DFT-PBEsol predicts that RhPd2Sn in P4/mmm, #123 has a single-crystal elastic constant C13 of 158.9 GPa, a single-crystal elastic constant C33 of 260.6 GPa, a single-crystal elastic constant C44 of 80.86 GPa, a polycrystalline Poisson's ratio ν (Hill average) of 0.349, a vL (polycrystal) of 4.921 km s⁻¹ and a polycrystalline shear wave velocity of 2.370 km s⁻¹.
SevenNet-0 (machine-learned potential) predicts that NiPtF6 in R-3, #148 has a softest optical mode frequency at q = 0 (negative if unstable) of 127.9 cm⁻¹.
DFT-PBEsol gives TaPdS2 in P-6m2 a ΔEf of -0.84 eV per atom.
HSE12s predicts that SnPtGe in F-43m, #216 has a DOS near EF (about ±0.2 eV) of 0.294 states/eV per atom and a mean Fermi velocity ⟨vF⟩ of 10.10 10⁵ m/s.
r2SCAN+SOC predicts that Rb6Au4BrCl in I4/mmm, #139 has a volume of 33.9 Å3/atom.
HSE06+BSE gives post-perovskite MgGeO3 in Cmcm, #63 (+2.25% uniaxial strain along [010]) an index of refraction at 589 nm (excitons included) of 1.998. Measurements on unstrained MgGeO3 (phase not stated) find a refractive index of 1.759 (at 589 nm, greatest principal value).
DFT-HSE06 gives LuRu3B in Pm-3m, #221 (on the lattice of HfRu3B) a theoretical E_gap of 0.00 eV.
OFR2 predicts that HfSe in P63/mmc has a volume of 18.8 Å3/atom.
DFT (LDA) predicts that Sc2YAlO6 in R-3 has a volume of 11.3 Å3/atom.
DFT-PBEsol gives TiTa2WN4 in P3m1, #156 (remark: without LO-TO splitting) a maximum zone-center phonon frequency (no LO-TO splitting) of 638 cm⁻¹.
DFT-r2SCAN predicts that TaNbRu3 in Cmcm has a DOS near EF (about ±0.4 eV) of 0.619 states/eV per atom, a highest Gamma-point phonon wavenumber of the calculated cell of 257.1 cm⁻¹ and a mixing energy relative to Ta2Ru3 and Nb2Ru3 in the I4/mmm structure of 0.140 meV/atom.
GFN1-xTB (tight binding) predicts that Ga4N3As in P3m1, #156 has a softest optical mode frequency at q = 0 (negative if unstable) of 39.73 cm⁻¹.
OFR2 gives Pb5Ge4Si3 in P3m1, #156 (remark: doubtful: it includes the strain energy of another functional's geometry) a ΔEf of 0.31 eV per atom.
DFT-PBEsol gives Ba2SnF8 in C2/m, #12 an electron effective mass of 0.79 mₑ.
DFT-r2SCAN predicts that B3As2Sb in Imm2 has an ε∞ (isotropic average) of 9.984 and a direction-averaged n(0) of 3.160.
DFT (LDA) predicts that Ga3AlP2Sb2 in Cmm2, #35 has a hole eff. mass (directional harmonic avg.) of 0.127 mₑ.